Calculated properties

Crystal; System; Theory; Result
gaseous Ru(tBu-amd)2(CO)2; tBu-amd: N,N'-di-tert-butylacetamidinato; PBE0-D3(BJ); "shortest Ru–N bond distance between the central atom and a ligand 2.116 Å; longest Ru-N bond length, centre to ligand 2.152 Å; Ru-L bond length (L bound through C) 1.851 Å; IAO charge on the central Ru 0.79 e; Bader partial charge on the Ru centre 1.21 e"
gaseous Ru(Me-amd)2(CO)⁺; doublet, cation of: carbonylbis(N,N'-dimethylacetamidinato)ruthenium; ωB97X-D3(BJ); "shortest central atom–ligand distance d(Ru–N) 2.026 Å; maximum centre-to-ligand Ru–N distance 2.047 Å; Ru(center)–C(ligand) distance 1.824 Å; minimum C-Ru-N angle 89 degrees; largest C–Ru–N bond angle 103 degrees; smallest N–Ru–N bond angle 64 degrees"